Computed values

compound & space group & functional & result \\
\hline
ScNi4Ga & #216 & DFT-r2SCAN & lattice constant a 6.702 Å \\
Ca2AuZn2As3 & P63/mmc & DFT-r2SCAN & lattice constant a 4.290 Å; lattice constant c 21.86 Å \\